First-principles data

Within HISS, the Zr$_{\mathrm{Si}}$–Zr$_{\mathrm{Si}}$ complex in α-quartz SiO$_{2}$ in #154 (net spin 1 μB at charge +1 and 0 μB at charge 0) (remark: it has rearranged away from the named sites; the pair isn't bound at some charges; such values missed their lab check) is found to have a relaxation energy in charge state 0, from the equilibrium geometry of charge state +1 of 2.33 eV.
The point defect K$_{\mathrm{Ga}}$ in monoclinic Ga$_{2}$O$_{3}$ (on the Ga site with 6 O neighbours at a mean 2.00 Å, net spin 1 μB at charge +1 and 0 μB at charge 0) was studied in HSE06 (remark: the same atoms are lower as another defect; such values missed their lab check), where its relaxation energy in charge state +1, from the equilibrium geometry of charge state 0 equals 1.06 eV, its S (q = +1, from the q = 0 geometry) equals 27, its effective phonon energy at charge +1, +1/0 configuration coordinate equals 32 meV, its relaxation energy in charge state 0, from the equilibrium geometry of charge state +1 equals 1.30 eV, its S (q = 0, from the q = +1 geometry) equals 30 and its effective phonon energy at charge 0, +1/0 configuration coordinate equals 39 meV.
The point defect S$_{\mathrm{O}}$ in zinc oxide (ZnO) (net spin 0 μB at charge +2 and 1 μB at charge +1) was studied in HSE06 (remark: one charge is never the lowest (negative U); from an extrapolated curve; such values missed their lab check), where its relaxation energy in charge state +2, from the equilibrium geometry of charge state +1 equals 2.41 eV and its relaxation energy in charge state +1, from the equilibrium geometry of charge state +2 equals 2.85 eV.
Within DD-r2SCAN, the point defect Ge$_{\mathrm{Hf}}$ in HfSiO$_{4}$ in #141 (net spin 1 μB at charge -1 and 0 μB at charge -2) (remark: one charge is never the lowest (negative U); such values missed their lab check) is found to have a relaxation energy in charge state -1, from the equilibrium geometry of charge state -2 of 1.47 eV, a S (q = -1, from the q = -2 geometry) of 37, an effective phonon energy at charge -1, -1/-2 configuration coordinate of 34 meV, a relaxation energy in charge state -2, from the equilibrium geometry of charge state -1 of 1.70 eV, a S (q = -2, from the q = -1 geometry) of 58 and an effective phonon energy at charge -2, -1/-2 configuration coordinate of 25 meV.
Within HISS, the point defect S$_{\mathrm{O}}$ in hafnium zirconium oxide (HfZrO$_{4}$) in #7 (on the O site with 2 Hf + 2 Zr neighbours at a mean 2.19 Å, net spin 0 μB at charge +4 and 1 μB at charge +3, in a metastable form at charge +3) (remark: it has rearranged away from the named sites; one charge is never the lowest (negative U); an unsure charge correction; such values missed their lab check) is found to have a relaxation energy in charge state +4, from the equilibrium geometry of charge state +3 of 3.21 eV and a relaxation energy in charge state +3, from the equilibrium geometry of charge state +4 of 2.21 eV.
Within r2SCAN, a vanadium substitutional on silicon in Si$_{2}$N$_{2}$O in #36 (net spin 2 μB at charge -1 and 3 μB at charge -2) (remark: one charge would lose its carrier to a band; such values missed their lab check) is found to have a relaxation energy in charge state -1, from the equilibrium geometry of charge state -2 of 1.05 eV, a S (q = -1, from the q = -2 geometry) of 23, an effective phonon energy at charge -1, -1/-2 configuration coordinate of 38 meV, a relaxation energy in charge state -2, from the equilibrium geometry of charge state -1 of 0.90 eV, a S (q = -2, from the q = -1 geometry) of 20 and an effective phonon energy at charge -2, -1/-2 configuration coordinate of 36 meV.
The Sr$_{\mathrm{Hf}}$–Li$_{\mathrm{i}}$ complex in monoclinic HfO$_{2}$ (net spin 0 μB at charge +1 and 1 μB at charge 0) was studied in r2SCAN (remark: one charge is never the lowest (negative U); such values missed their lab check), where its relaxation energy in charge state 0, from the equilibrium geometry of charge state +1 equals 4.12 eV.
The point defect La$_{\mathrm{Si}}$ in zinc-blende GeSi was studied in r2SCAN with HSE06 band edges (remark: not converged with the cell's size; a charge may not be stable; unreliable, as a larger cell changes the relaxation energy greatly; this method missed its lab check on levels), where its structural relaxation energy after a defect of charge -1 captures a hole equals 0.25 eV.
The point defect As$_{\mathrm{i}}$ in gallium arsenide (GaAs) (net spin 0 μB at charge +1 and 1 μB at charge 0, in a metastable form at charge 0) was studied in DD-r2SCAN (remark: from an extrapolated curve; such values missed their lab check), where its relaxation energy in charge state 0, from the equilibrium geometry of charge state +1 equals 0.59 eV.
The point defect B$_{\mathrm{C}}$ in 3C-SiC in #216 (net spin 2 μB at charge +1 and 1 μB at charge 0) was studied in HISS (remark: such values missed their lab check), where its relaxation energy in charge state +1, from the equilibrium geometry of charge state 0 equals 0.40 eV, its S (q = +1, from the q = 0 geometry) equals 6.1, its effective phonon energy at charge +1, +1/0 configuration coordinate equals 59 meV, its relaxation energy in charge state 0, from the equilibrium geometry of charge state +1 equals 0.51 eV, its S (q = 0, from the q = +1 geometry) equals 6.8 and its effective phonon energy at charge 0, +1/0 configuration coordinate equals 70 meV.
Within HISS, the point defect S$_{\mathrm{N}}$ in aluminum nitride (AlN) (net spin 0 μB at charge +1 and 1 μB at charge 0) (remark: from an extrapolated curve; such values missed their lab check) is found to have a relaxation energy in charge state 0, from the equilibrium geometry of charge state +1 of 1.31 eV and a S (q = 0, from the q = +1 geometry) of 21.
Within r2SCAN, a vanadium substitutional on titanium in rutile TiO$_{2}$ in #136 (net spin 1 μB at charge 0 and 2 μB at charge -1) (remark: depends on the cell's size; from an extrapolated curve; such values missed their lab check) is found to have a relaxation energy in charge state -1, from the equilibrium geometry of charge state 0 of 0.76 eV and a S (q = -1, from the q = 0 geometry) of 23.
Within DD-r2SCAN, the point defect Ga$_{\mathrm{Zr}}$ in m-ZrO$_{2}$ (net spin 2 μB at charge +1 and 1 μB at charge 0, in a metastable form at charge 0) (remark: the same atoms are lower as another defect; from an extrapolated curve; such values missed their lab check) is found to have a relaxation energy in charge state +1, from the equilibrium geometry of charge state 0 of 1.34 eV and a S (q = +1, from the q = 0 geometry) of 40.
Within HISS, the Ge$_{\mathrm{Si}}$–Ge$_{\mathrm{Si}}$ complex in beta-Si$_{3}$N$_{4}$ (net spin 0 μB at charge 0 and 1 μB at charge -1) (remark: one charge is never the lowest (negative U); the pair isn't bound at some charges; from an extrapolated curve; such values missed their lab check) is found to have a relaxation energy in charge state -1, from the equilibrium geometry of charge state 0 of 1.59 eV and a S (q = -1, from the q = 0 geometry) of 34.
Within HSE06, the point defect Mn$_{\mathrm{In}}$ in bixbyite In$_{2}$O$_{3}$ (on the In site with 6 O neighbours at a mean 2.19 Å, net spin 3 μB at charge +1 and 4 μB at charge 0, in a metastable form at charge +1) (remark: such values missed their lab check) is found to have a relaxation energy in charge state +1, from the equilibrium geometry of charge state 0 of 1.16 eV, a S (q = +1, from the q = 0 geometry) of 26, an effective phonon energy at charge +1, +1/0 configuration coordinate of 42 meV, a relaxation energy in charge state 0, from the equilibrium geometry of charge state +1 of 1.42 eV, a S (q = 0, from the q = +1 geometry) of 36 and an effective phonon energy at charge 0, +1/0 configuration coordinate of 37 meV.
The point defect Vac$_{\mathrm{Zn}}$ in zinc telluride (ZnTe) (net spin 0 μB at charge 0 and 1 μB at charge -1) was studied in DD-r2SCAN (remark: the spin is unsure; from an extrapolated curve; such values missed their lab check), where its relaxation energy in charge state 0, from the equilibrium geometry of charge state -1 equals 0.88 eV.
Cl on S's site in 2H-WS2 in P63/mmc (net spin 0 μB at charge +1 and 1 μB at charge 0) was studied in r2SCAN (remark: from an extrapolated curve; such values missed their lab check), where its relaxation energy in charge state 0, from the equilibrium geometry of charge state +1 equals 0.10 eV and its S (q = 0, from the q = +1 geometry) equals 7.3.
The La$_{\mathrm{Al}}$–Vac$_{\mathrm{O}}$ complex in alpha-Al$_{2}$O$_{3}$ in #167 (net spin 1 μB at charge +3 and 0 μB at charge +2) was studied in HISS (remark: such values missed their lab check), where its relaxation energy in charge state +3, from the equilibrium geometry of charge state +2 equals 1.58 eV, its S (q = +3, from the q = +2 geometry) equals 24, its effective phonon energy at charge +3, +3/+2 configuration coordinate equals 58 meV, its relaxation energy in charge state +2, from the equilibrium geometry of charge state +3 equals 1.75 eV, its S (q = +2, from the q = +3 geometry) equals 25 and its effective phonon energy at charge +2, +3/+2 configuration coordinate equals 64 meV.
The As$_{\mathrm{Si}}$–Cl$_{\mathrm{i}}$ complex in Si (net spin 0 μB at charge +2 and 1 μB at charge +1) was studied in r2SCAN (remark: one charge is never the lowest (negative U); the pair isn't bound at some charges; such values missed their lab check), where its relaxation energy in charge state +2, from the equilibrium geometry of charge state +1 equals 0.21 eV, its S (q = +2, from the q = +1 geometry) equals 8.5, its effective phonon energy at charge +2, +2/+1 configuration coordinate equals 25 meV, its relaxation energy in charge state +1, from the equilibrium geometry of charge state +2 equals 0.12 eV, its S (q = +1, from the q = +2 geometry) equals 6.5 and its effective phonon energy at charge +1, +2/+1 configuration coordinate equals 19 meV.
Within r2SCAN, the Sn$_{\mathrm{C}}$–H$_{\mathrm{i}}$ complex in C in #227 (net spin 0 μB at charge +1 and 1 μB at charge 0) (remark: the pair isn't bound at some charges; such values missed their lab check) is found to have a relaxation energy in charge state +1, from the equilibrium geometry of charge state 0 of 1.57 eV and a relaxation energy in charge state 0, from the equilibrium geometry of charge state +1 of 0.72 eV.
Within HISS, Na on In's site in zinc-blende InP in F-43m (net spin 1 μB at charge -1 and 0 μB at charge -2) (remark: from an extrapolated curve; such values missed their lab check) is found to have a relaxation energy in charge state -1, from the equilibrium geometry of charge state -2 of 0.35 eV and a S (q = -1, from the q = -2 geometry) of 23.
Interstitial O next to interstitial O in InGaZnO4 in P2/m (with its cations ordered, net spin 1 μB at charge +1 and 0 μB at charge 0) was studied in r2SCAN (remark: one charge is never the lowest (negative U); the pair isn't bound at some charges; one charge would lose its carrier to a band; from an extrapolated curve; such values missed their lab check), where its relaxation energy in charge state +1, from the equilibrium geometry of charge state 0 equals 0.68 eV.
Within DD-r2SCAN, the point defect Hg$_{\mathrm{Ge}}$ in rutile GeO$_{2}$ (net spin 1 μB at charge +1 and 2 μB at charge 0) (remark: such values missed their lab check) is found to have a relaxation energy in charge state +1, from the equilibrium geometry of charge state 0 of 0.88 eV, a S (q = +1, from the q = 0 geometry) of 13, an effective phonon energy at charge +1, +1/0 configuration coordinate of 60 meV, a relaxation energy in charge state 0, from the equilibrium geometry of charge state +1 of 1.02 eV, a S (q = 0, from the q = +1 geometry) of 15 and an effective phonon energy at charge 0, +1/0 configuration coordinate of 62 meV.
The point defect Cr$_{\mathrm{La}}$ in hexagonal La$_{2}$O$_{3}$ in #164 (net spin 2 μB at charge +1 and 3 μB at charge 0) was studied in HISS (remark: such values missed their lab check), where its relaxation energy in charge state +1, from the equilibrium geometry of charge state 0 equals 1.76 eV, its S (q = +1, from the q = 0 geometry) equals 39, its effective phonon energy at charge +1, +1/0 configuration coordinate equals 42 meV, its relaxation energy in charge state 0, from the equilibrium geometry of charge state +1 equals 1.82 eV, its S (q = 0, from the q = +1 geometry) equals 45 and its effective phonon energy at charge 0, +1/0 configuration coordinate equals 38 meV.
Within HISS, the point defect B$_{\mathrm{N}}$ in BN in #216 (net spin 0 μB at charge +4 and 1 μB at charge +3) (remark: one charge is never the lowest (negative U); an unsure charge correction; such values missed their lab check) is found to have a relaxation energy in charge state +4, from the equilibrium geometry of charge state +3 of 1.89 eV, a S (q = +4, from the q = +3 geometry) of 23, an effective phonon energy at charge +4, +4/+3 configuration coordinate of 77 meV, a relaxation energy in charge state +3, from the equilibrium geometry of charge state +4 of 1.83 eV, a S (q = +3, from the q = +4 geometry) of 22 and an effective phonon energy at charge +3, +4/+3 configuration coordinate of 79 meV.
The Fe$_{\mathrm{Ga}}$–H$_{\mathrm{i}}$ complex in gallium nitride (GaN) (net spin 5 μB at charge +1 and 4 μB at charge 0, in a metastable form at charge 0) was studied in r2SCAN (remark: such values missed their lab check), where its relaxation energy in charge state +1, from the equilibrium geometry of charge state 0 equals 0.64 eV, its S (q = +1, from the q = 0 geometry) equals 21, its effective phonon energy at charge +1, +1/0 configuration coordinate equals 25 meV, its relaxation energy in charge state 0, from the equilibrium geometry of charge state +1 equals 0.83 eV, its S (q = 0, from the q = +1 geometry) equals 26 and its effective phonon energy at charge 0, +1/0 configuration coordinate equals 28 meV.